[HSE06 hybrid DFT] HfPdGa2 (P4/mmm): E_form = -0.63 eV atom⁻¹